Computed values

La4Au (space group I4/mmm) by r2SCAN meta-GGA => L* value 83, color coordinate a* 0.00, CIELAB yellow-blue coordinate b* -3, colour coordinate C* (CIELAB) 3
HfZn (space group No. 63) by r2SCAN meta-GGA => L* value 72, color coordinate a* 1, CIELAB yellow-blue coordinate b* 5, colour coordinate C* (CIELAB) 5
As3SeSn4 (space group No. 12) by r²SCAN+rVV10 => L* value 87, color coordinate a* -3, CIELAB yellow-blue coordinate b* 0.00, colour coordinate C* (CIELAB) 3
Co2GaTi (space group No. 123) by r2SCAN meta-GGA => L* value 79, color coordinate a* -4, CIELAB yellow-blue coordinate b* 0.00, colour coordinate C* (CIELAB) 4
CaSr2Zn6 (space group No. 191) by r2SCAN meta-GGA => L* value 86, color coordinate a* 3, CIELAB yellow-blue coordinate b* 2, colour coordinate C* (CIELAB) 3
HfPt8 (space group No. 139) by r2SCAN meta-GGA => L* value 82, color coordinate a* 0.00, CIELAB yellow-blue coordinate b* 5, colour coordinate C* (CIELAB) 5
As2HgSn2 (space group No. 166) by r²SCAN+rVV10 => L* value 82, color coordinate a* -6, CIELAB yellow-blue coordinate b* -6, colour coordinate C* (CIELAB) 9
LaMg8Cu4 (space group I4/mmm) by r2SCAN meta-GGA => L* value 87, color coordinate a* -4, CIELAB yellow-blue coordinate b* 8, colour coordinate C* (CIELAB) 9
NiRh3V2 (space group No. 65) by r2SCAN meta-GGA => L* value 87, color coordinate a* 1, CIELAB yellow-blue coordinate b* 0.00, colour coordinate C* (CIELAB) 1
LaIrSb (space group I41md) by r²SCAN+rVV10 => L* value 74, color coordinate a* 1, CIELAB yellow-blue coordinate b* 8, colour coordinate C* (CIELAB) 8
Zr2GaTe (space group Cmcm) by r²SCAN+rVV10 => L* value 70, color coordinate a* 1, CIELAB yellow-blue coordinate b* 1, colour coordinate C* (CIELAB) 2
Al4CaGa2 (space group No. 136) by r2SCAN meta-GGA => L* value 88, color coordinate a* 1, CIELAB yellow-blue coordinate b* -1, colour coordinate C* (CIELAB) 1
CuP2Sn (space group No. 122) by r2SCAN meta-GGA => L* value 56, color coordinate a* -6, CIELAB yellow-blue coordinate b* -9, colour coordinate C* (CIELAB) 11
AgMnS4Zn2 (space group No. 121) by r2SCAN meta-GGA => L* value 43, color coordinate a* -1, CIELAB yellow-blue coordinate b* -14, colour coordinate C* (CIELAB) 14
Ag5S (space group No. 65) by r2SCAN meta-GGA => L* value 77, color coordinate a* -1, CIELAB yellow-blue coordinate b* 4, colour coordinate C* (CIELAB) 5
IrKP (space group No. 129) by r²SCAN+rVV10 => L* value 56, color coordinate a* 1, CIELAB yellow-blue coordinate b* -15, colour coordinate C* (CIELAB) 15
B5Cu3Pt9 (space group No. 189) by r2SCAN meta-GGA => L* value 78, color coordinate a* 3, CIELAB yellow-blue coordinate b* 8, colour coordinate C* (CIELAB) 8
La4Ga2N (space group I4/mmm) by r2SCAN meta-GGA => L* value 75, color coordinate a* 2, CIELAB yellow-blue coordinate b* 0.00, colour coordinate C* (CIELAB) 2
GaIr2Mg8 (space group No. 12) by r2SCAN meta-GGA => L* value 84, color coordinate a* 0.00, CIELAB yellow-blue coordinate b* 2, colour coordinate C* (CIELAB) 2
Al6Mg2Y (space group No. 191) by r2SCAN meta-GGA => L* value 88, color coordinate a* 0.00, CIELAB yellow-blue coordinate b* -1, colour coordinate C* (CIELAB) 1
Ir2NiSc3 (space group No. 123) by r2SCAN meta-GGA => L* value 73, color coordinate a* 7, CIELAB yellow-blue coordinate b* 14, colour coordinate C* (CIELAB) 16
GaPdRhZn (space group No. 99) by r2SCAN meta-GGA => L* value 75, color coordinate a* -1, CIELAB yellow-blue coordinate b* 5, colour coordinate C* (CIELAB) 5
B4MgSc (space group No. 71) by r2SCAN meta-GGA => L* value 71, color coordinate a* 4, CIELAB yellow-blue coordinate b* 1, colour coordinate C* (CIELAB) 4
As3HfSc2 (space group No. 139) by r2SCAN meta-GGA => L* value 68, color coordinate a* 0.00, CIELAB yellow-blue coordinate b* -3, colour coordinate C* (CIELAB) 3